Task: estimate the LAK on r2SCAN geometries result for a Ga atom (bonded to 4 O; 3.67 Å from the defect) at an O vacancy holding two H (charge +2; as one H on metal and a hydroxyl; the missing O was bonded to 2 In and 2 Zn; nearest metals Zn at 1.7 Å, Zn at 1.9 Å, In at 2.9 Å, In at 3.4 Å and Ga at 3.5 Å) in a-InGaZnO₄ cooled at a rate of 270 × 10¹² K/s (remark: such values missed their lab check; a learned potential made the glass; includes a lasting rearrangement of the glass).
Answer: C_Q (e²qQ/h) of ⁷¹Ga -18.5 MHz